First-principles data

Crystal, Symmetry, Case, Theory, Remark, Result
monoclinic zirconium oxide, -, "Tc substitutional on Zr, spin-polarized, total moment 2 μB at charge state -3 and 1 μB at charge state -4, not the lowest-energy structure but a metastable one at charge state -3", DD-r²SCAN, "one charge is never the lowest (negative U); the carrier changes its orbital on the way; one vibration describes it poorly; from an extrapolated curve; such barriers missed their lab check, and real ones can be far lower", "classical activation energy for electron capture at charge -3, from the CC diagram 0.23 eV"
hexagonal gallium(III) nitride, -, "Mn substitutional on Ga complexed with a Ge substitutional on Ga, M_tot = 4 μ_B at q = +1, M_tot = 5 μ_B at q = 0", DD-r²SCAN, "such barriers missed their lab check, and real ones can be far lower", "classical activation energy for electron capture at charge +1, from the CC diagram 0.85 eV; Marcus barrier for conduction-band electron capture by the +1 charge state 1.01 eV; non-radiative hole-capture barrier by Marcus theory, starting from charge state 0 0.16 eV"
HZO (HfZrO₄), Pc, "H at an interstitial site complexed with a W substitutional on Hf, spin-polarized, total moment 2 μB at charge state +1 and 1 μB at charge state 0, not the lowest-energy structure but a metastable one at charge state +1", HISS, "a lower electronic state was found; one vibration describes it poorly; such barriers missed their lab check, and real ones can be far lower", "classical activation energy for electron capture at charge +1, from the CC diagram 0.01 eV; Marcus barrier for conduction-band electron capture by the +1 charge state 0.07 eV"
anatase (titania), -, "vanadium substitutional on Ti, M_tot = 1 μ_B at q = 0, M_tot = 2 μ_B at q = -1", DD-r²SCAN, "the host also self-traps holes; from an extrapolated curve; such barriers missed their lab check, and real ones can be far lower", classical hole capture barrier at charge -1 from the configuration coordinate diagram 1.36 eV
HfO2, Pca21, "N on O's site, on the O site with 3 Hf neighbours at a mean 2.10 Å, net spin 1 μB at charge +2 and 0 μB at charge +1, in a metastable form at charge +2", HSE, "from an extrapolated curve; such barriers missed their lab check, and real ones can be far lower", classical hole capture barrier at charge +1 from the configuration coordinate diagram 0.01 eV
alpha-aluminium oxide, R3̄c, "Ag at an interstitial site, spin-polarized, total moment 1 μB at charge state 0 and 0 μB at charge state -1, not the lowest-energy structure but a metastable one at charge state 0", HSE, "one charge is never the lowest (negative U); one vibration describes it poorly; such barriers missed their lab check, and real ones can be far lower", "classical activation energy for electron capture at charge 0, from the CC diagram 0.01 eV; Marcus barrier for conduction-band electron capture by the 0 charge state 0.00 eV"
diamond cubic silicon, -, "substitutional Sn complexed with substitutional Au, M_tot = 1 μ_B at q = 0, M_tot = 0 μ_B at q = -1", r²SCAN, "the carrier changes its orbital on the way; from an extrapolated curve; such barriers missed their lab check, and real ones can be far lower", classical hole capture barrier at charge -1 from the configuration coordinate diagram 0.53 eV
β-silicon nitride, P6₃/m, "O substitutional on N complexed with a B substitutional on Si, N site, CN = 3 (Si), d_avg = 1.74 Å, M = 1 μB (q = -1), 0 μB (q = -2), metastable at q = -2", HISS, "one charge is never the lowest (negative U); the pair isn't bound at some charges; such barriers missed their lab check, and real ones can be far lower", "classical activation energy for electron capture at charge -1, from the CC diagram 0.13 eV; Marcus barrier for conduction-band electron capture by the -1 charge state 0.14 eV"
4H-SiC, P63mc, "Si on C's site next to a vacancy of C, on the quasi-cubic site of C and the quasi-cubic site of C, net spin 1 μB at charge -1 and 0 μB at charge -2", HISS, "the same atoms are lower as another defect; it has rearranged away from the named sites; the carrier changes its orbital on the way; one vibration describes it poorly; such barriers missed their lab check, and real ones can be far lower", "classical activation energy for electron capture at charge -1, from the CC diagram 0.19 eV; Marcus barrier for conduction-band electron capture by the -1 charge state 0.01 eV"
bixbyite indium sesquioxide, -, "H at an interstitial site complexed with a Zn substitutional on In, In site, CN = 6 (O), d_avg = 2.19 Å, M = 1 μB (q = +1), 0 μB (q = 0), metastable at q = +1", r²SCAN, "the host also self-traps holes; from an extrapolated curve; such barriers missed their lab check, and real ones can be far lower", "classical hole capture barrier at charge 0 from the configuration coordinate diagram 0.07 eV; non-radiative hole-capture barrier by Marcus theory, starting from charge state 0 0.07 eV"
low quartz (silicon dioxide), -, "F at an interstitial site complexed with a Hf substitutional on Si, spin-polarized, total moment 0 μB at charge state +1 and 1 μB at charge state 0, not the lowest-energy structure but a metastable one at charge state 0", HISS, "it has rearranged away from the named sites; the same atoms are lower as another defect; a lower electronic state was found; the carrier changes its orbital on the way; one vibration describes it poorly; from an extrapolated curve; such barriers missed their lab check, and real ones can be far lower", "classical activation energy for electron capture at charge +1, from the CC diagram 0.00 eV"
monoclinic gallia, -, "Au substitutional on Ga, 6-coordinate Ga site, mean Ga–O bond length 2.00 Å, spin-only moments 1 μB (charge +1) and 0 μB (charge 0)", HSE, "the host also self-traps holes; from an extrapolated curve; such barriers missed their lab check, and real ones can be far lower", classical hole capture barrier at charge 0 from the configuration coordinate diagram 0.24 eV